Simulation summary

## Nb$_5$Te$_4$ (niobium telluride) in I4/m, point defect $\mathrm{Re_{Nb}}$ (12-fold site), 1 out of 25
DFT (LDA) results
remark: doubtful: it includes the strain energy of another functional's geometry
substitution energy: 1.97 eV

## CaAl2O4 in P21/m, Pb substituting for Al (site 1 of 2), 1 in 8
DFT-HSE06 results
calculated widest gap near the Fermi level: 2.068 eV
calculated gap between filled and empty levels: 1.099 eV
net spin moment of the cell: 1 μB
largest spin moment on one atom: 0.214 μB

## Mg$_2$LaZn$_2$ intermetallic in I4/mmm, (100) face, 8.6 Å thick film
rMS-RPBEl results
remark: doubtful: it includes the strain energy of another functional's geometry
surface energy: 0.91 J/m²

## CuAgIn$_4$As$_2$Te$_4$ in C222
DFT-r2SCAN results
shear modulus (Hill average): 20.23 GPa
Young's modulus (Hill average): 53.33 GPa
energy of mixing from CuIn2AsTe2 and AgIn2AsTe2 in the I-4m2 structure: 1.373 meV/atom
Poisson's ratio (Hill average): 0.318
longitudinal speed of sound in a polycrystal: 3.619 km/s
transverse speed of sound in a polycrystal: 1.869 km/s

## Hf$_2$VCN$_2$ in P3m1, point defect $\mathrm{Ta_{Hf}}$ (next to 6 N), 1 out of 8
BEEF-vdW results
remark: doubtful: it includes the strain energy of another functional's geometry
substitution energy: 1.76 eV

## Ti$_4$CSb$_2$P in P$\bar{3}$m1, point defect $\mathrm{O_{i}}^{×}$, 32 atoms per supercell, pure elements as reference
DFT-PBEsol results
formation energy: -1.16 eV

## V$_4$Cr$_2$Mn$_3$ intermetallic in P$\bar{3}$m1, (11$\bar{2}$0) face, 8.0 Å thick film
DFT-PBEsol results
density of states within about 0.2 eV of the Fermi level: 0.998 states/eV per atom

## Sn$_2$PtS$_5$Se, point defect $\mathrm{Vac_{Sn}}^{×}$ (next to 5 S and 1 Se) in a sheet, 27 atoms per supercell
optB88-vdW results
electron affinity: 5.77 eV

## Co$_3$Zn intermetallic in P4/mmm, (110) face, 8.9 Å thick film
DFT-r2SCAN results
mean distance to the nearest neighbour: 2.454 Å
distance between the film's outermost nuclei: 7.555 Å
shortest distance between two atoms: 2.387 Å

## TiGe2 in P6222, (0001) surface, 11.3 Å film
DFT-HSE06 results
density of states within about 0.2 eV of the Fermi level: 0.418 states/eV per atom

## Ta2WGe6 in C222, (001) surface, 20.1 Å film
DFT-PBEsol results
density of states within about 0.2 eV of the Fermi level: 0.500 states/eV per atom

## Y2SnN in R-3m, (11-20) surface, 3.5 Å film
DFT-r2SCAN results
surface energy: 0.90 J/m²

## rock-salt YN in Fm-3m, Sc substituting for Y, 1 in 16
MS-B86bl results
remark: doubtful: it includes the strain energy of another functional's geometry
substitution energy: 0.03 eV

## PbSnTe$_2$ (lead tin telluride) in P4/mmm
AM05 results
remark: doubtful: the gap is so narrow that the bands may be crossed or inverted
calculated band gap: 0.05 eV

## LaYRu$_2$Zn intermetallic in Cm, point defect $\mathrm{Ti_{Y}}$, 1 out of 6
MACE-MPA-0 (machine-learned potential) results
substitution energy: 0.80 eV

## In$_5$NAsPSb$_2$ in Pm
DFT (LDA) results
density of states within about 0.4 eV of the Fermi level: 0.125 states/eV per atom

## Ba$_3$SrSn$_2$O$_8$ (barium strontium tin oxide) in Amm2
PBEsol+D3 results
remark: doubtful: it includes the strain energy of another functional's geometry
energy of mixing from Ba2SnO4 and Sr2SnO4 in the I4/mmm structure: 7.394 meV/atom

## CoNi$_3$Cu$_2$ intermetallic in P3m1, (11$\bar{2}$0) face, 3.7 Å thick film
HISS results
calculated band gap: 0.00 eV

## LiNbO3-type magnesium metatitanate in R3c, point defect $\mathrm{Mo_{Ti}}$, 1 out of 8
PBEsol+SOC results
calculated widest gap near the Fermi level: 2.481 eV
calculated gap between filled and empty levels: 0.000 eV
measured: undoped MgTiO3 (R-3): band gap 3.7 eV (298 K)

## Zr4Se3S in I4mm
DFT-PBEsol results
formation energy: -1.37 eV per atom

## stannite-type Cu$_2$HgSiTe$_4$, point defect $\mathrm{Pb_{Hg}}$, 1 out of 4
DFT-r2SCAN results
net spin moment of the cell: 0.000 μB
largest spin moment on one atom: 0.000 μB

## W$_2$Cr intermetallic, slab model of the (101) surface, roughly 12 Å in thickness, corresponding to a {310} face of the cubic parent
DFT-r2SCAN results
work function: 3.79 eV

## MgZn$_7$S$_7$Te in P1
DFT-PBEsol results
calculated widest gap near the Fermi level: 1.053 eV
calculated gap between filled and empty levels: 1.053 eV

## Ba$_2$PbB$_6$O$_{12}$ in R$\bar{3}$, point defect $\mathrm{Vac_{O}}^{×}$ (next to 1 B), 42 atoms per supercell, pure elements as reference
MACE-MPA-0 (machine-learned potential) results
formation energy: 6.13 eV